Computed values

MACE-MPA-0 (machine-learned potential) predicts that In₂CoNiBi₂ in R3m has a shear modulus (Hill average) of 28.82 GPa, a Young's modulus (Hill average) of 75.31 GPa, an elastic constant C11 of 101.1 GPa, an elastic constant C12 of 43.47 GPa, an elastic constant C13 of 50.12 GPa and an elastic constant C33 of 94.25 GPa.